Calculated properties

Measurements on Sb2Te3 (R-3m) find a formation enthalpy of -56.5 kJ/mol (rhombohedral, 298 K). Within LDA, rhombohedral Sb$_2$Te$_3$ (R-3m, No. 166) (remark: doubtful: it includes the strain energy of another functional's geometry) is found to have a ΔH$_f$ of -0.11 eV per atom.